Calculated properties

| Formula | Symmetry | Method | Remark | Formation energy per atom [eV atom⁻¹] |
|---|---|---|---|---|
| Ge4 Si1 Sn1 | I-4m2, No. 119 | PET-OMat-S (machine-learned potential) | - | 0.05 |
| Hf1 Sb1 Ti2 | Cmcm, No. 63 | LDA | doubtful: it includes the strain energy of another functional's geometry | -0.44 |
| Cu1 Mn1 Pd6 Pt8 | Cmmm, No. 65 | r²SCAN | doubtful: it includes the strain energy of another functional's geometry | -0.17 |
| Ag2 Al5 Ca2 Ga1 | Amm2, No. 38 | GGA-PBEsol | - | -0.33 |